Simulation summary

According to DFT-PBE, RuSi₂ (space group #225) (with the lattice vectors of CoSi₂) has a lowest optical phonon at the zone centre (negative if imaginary) of 379.4 cm⁻¹.

According to DFT-r2SCAN, Fe₂PCl (space group #99) (remark: doubtful: it includes the strain energy of another functional's geometry) has a formation energy of 0.14 eV/atom.

According to DFT-r2SCAN, a sheet of CuCl2 (remark: doubtful) has a magnetic moment of 0.33 μB/atom.

At the CHGNet 0.3.0 (machine-learned potential) level, Cd₅ZnS₆ (space group #156) shows a volume of 25.3 Å³/atom.

According to HSE06@PBE, MgZnAl4O8 (space group F-43m) has a theoretical smallest direct gap of 6.384 eV.

According to r2SCAN+rVV10, ordered GeS₀.₅Se₀.₅ (space group #6) ((001) biaxial strain, ε = +3%) has an energy relative to the unstrained cell of 11.12 meV/atom and a mean in-plane stress, positive in tension of 2.421 GPa.

According to optB88-vdW, HfTiNbN₃ (space group #156) has a formation energy of -1.80 eV/atom.

At the MACE-MPA-0 (machine-learned potential) level, ordered Zr₀.₂₅Hf₀.₇₅O₂ (space group #21) shows a bulk modulus of 162 GPa.

At the DFT-PBE level, PtAs (space group #194) (remark: doubtful: it includes the strain energy of another functional's geometry) shows a formation energy of -0.22 eV/atom.

According to DFT-PBEsol, TiWO₅ (space group #107) (pressurized to 8 GPa) (remark: doubtful) has a hole mass (harmonic mean over directions) of 1.396 m_e.

According to DFT-r2SCAN, rock-salt CsF (pressurized to 2 GPa) has a hole mass (harmonic mean over directions) of 1.731 m_e.

According to DFT-PBEsol, CoCuAl2 (space group P4/mmm) has a formation energy of -0.43 eV/atom.

At the SevenNet-l3i5 (machine-learned potential) level, Sr₃Si₂Sb₄ (space group #15) shows a lowest optical phonon at the zone centre (negative if imaginary) of 29.50 cm⁻¹.

At the DFT-r2SCAN level, MoP (space group #194) ((101̄0) in-plane biaxial strain of +3%, no out-of-plane cell relaxation) shows a density of states within about 0.2 eV of the Fermi level of 0.433 states/eV per atom.

At the MACE-MPA-0 (machine-learned potential) level, ordered NiSi₀.₇₅Ge₀.₂₅ (space group #6) ((010) biaxial strain, ε = -3.6%) shows an energy relative to the unstrained cell of 12.00 meV/atom and a mean in-plane stress, positive in tension of -4.254 GPa.

According to GW (G₀W₀@PBE), CSi2O6 (space group C2) has a theoretical band gap of 9.03 eV.